Computed values

PBE+U predicts that KCoHfF7 in Cmcm, orthorhombic has a ΔHf of -3.44 eV/atom.